[rMS-RPBEl] GaIrO6Sr2 (C2/m) (remark: doubtful: it includes the strain energy of another functional's geometry): formation energy = -1.71 eV/atom
[r2SCAN+D3(BJ)] Al5AsPSb3 (Imm2) (remark: doubtful: it includes the strain energy of another functional's geometry): formation energy = -0.35 eV/atom
[DFT-LDA] magnesium aluminate spinel (remark: doubtful: it includes the strain energy of another functional's geometry): formation energy = -3.36 eV/atom [experimental value: formation enthalpy = -2300.3 kJ/mol (spinel, 298 K, assessed for consistency with phase equilibria)]
[HSE] W5MoAlNi (Pmm2): formation energy = 0.07 eV/atom
[rev-vdW-DF2] W2S3Se (P2/m): formation energy = -0.86 eV/atom
[PBEsol+D3(BJ)] As6NPSn4Zn4 (P1) (remark: doubtful: it includes the strain energy of another functional's geometry): formation energy = -0.05 eV/atom
[GGA-PBEsol] AuY3Zn2 (P4/mmm): formation energy = -0.53 eV/atom
[DFT-LDA] Mo6Ni7 (R-3m) (remark: doubtful: it includes the strain energy of another functional's geometry): formation energy = -0.06 eV/atom
[r²SCAN] Al4CuNi4Pt (Amm2): formation energy = -0.60 eV/atom
[HSE] Cu3Ni6SbSn2 (P-3m1) (remark: doubtful: it includes the strain energy of another functional's geometry): formation energy = -0.18 eV/atom
[DFT-LDA] GaYZr2 (Cmcm) (remark: doubtful: it includes the strain energy of another functional's geometry): formation energy = -0.33 eV/atom
[HSE] Zr6Ga2Al (P-62m) (remark: doubtful: it includes the strain energy of another functional's geometry): formation energy = -0.43 eV/atom
[r2SCAN+D4] MgAg2SiTe3S (Cm) (remark: doubtful: it includes the strain energy of another functional's geometry): formation energy = -0.42 eV/atom
[GGA-PBEsol] Ge2Pd2Pt (Cmc2_1): formation energy = -0.46 eV/atom
[GGA-PBEsol] ZrO (C2/m): formation energy = -2.64 eV/atom
[OFR2] Ca2ClPS2Zn2 (Imm2) (remark: doubtful: it includes the strain energy of another functional's geometry): formation energy = -1.22 eV/atom
[MACE-MPA-0 (machine-learned potential)] GaInPd9Ta (I4/mmm): formation energy = -0.49 eV/atom
[GGA-PBEsol] AgMgY2 (P4/mmm): formation energy = -0.21 eV/atom
[HSE] Ag3InSe4Ti (P-43m): formation energy = -0.60 eV/atom
[mBEEF] K5Pd4Rb3S4Se4 (P1) (remark: doubtful: it includes the strain energy of another functional's geometry): formation energy = -1.05 eV/atom
[HSE] Cd2MgS2Se4Zn3 (Cm): formation energy = -0.93 eV/atom
[HSE] InNb2Ru3 (P4/mmm) (remark: doubtful: it includes the strain energy of another functional's geometry): formation energy = -0.41 eV/atom
[GGA-PBEsol] Co4Ge4Ti3Zr (Pm): formation energy = -0.70 eV/atom
[MACE-MPA-0+D3(BJ) (machine-learned potential)] Ca2CdI6 (P-31m), free-standing 2D crystal, 1-layer: formation energy = -1.55 eV/atom